First-principles data

Crystal & System & Theory & Remark & Energy change on reactive adsorption of the gas-phase molecule (negative if exothermic) [eV] \\
\hline
GeCl4 adsorbed on the clean, buckled-dimer Si(100)-p(2×2) surface & coverage 0.85 per nm², reacted: split into GeCl2 (on Si) and 2 × Cl (on Si), 2 Ge-Cl bonds opened & RPBE-D3//r2SCAN+rVV10 & the same calculation in r2SCAN+rVV10 missed its lab check; other products may be lower & -4.57 \\
HfBr4 adsorbed on non-crystalline SiO2 after drying, with strained, exposed Si atoms and 1.4 free OH per square nanometre & coverage 0.69 per nm², reacted: split into HfBr3 (on O and Si) and Br (on Si), 1 Br-Hf bond opened & ωB97M-V//r2SCAN+rVV10 & the same calculation in r2SCAN+rVV10 missed its lab check; one small patch, and a learned potential made the glass; the surface is metastable, as it has a lower form; other products may be lower & -3.72 \\